When Cs2CaCdSb2 (P-4m2) is calculated with N12, the average electron effective mass is 0.13 m_0. We ran r2SCAN on LaTlSe2 (P63/mmc) (remark: doubtful) and found that its average electron effective mass is 0.70 m_0. We ran r2SCAN+rVV10 on ordered Pb2TeBr1.5Cl0.5 (Cm) and found that its average electron effective mass is 0.25 m_0. We ran LDA on ordered KSbS0.5Se1.5 (P1) and found that its average electron effective mass is 0.30 m_0. We ran r2SCAN on BaSr2BPO3 (P6_3mc) and found that its average electron effective mass is 2.05 m_0. We ran GLLB-SC on ordered Mg0.5Cd0.5SiAs2 (I-4) and found that its average electron effective mass is 0.19 m_0. When Mg3Zn2Se5 (C2/m) is calculated with r2SCAN, the average electron effective mass is 0.28 m_0. We ran PBEsol on SnSi5 (C2/m) (remark: doubtful: the gap is so narrow that the bands may be inverted) and found that its average electron effective mass is 0.27 m_0.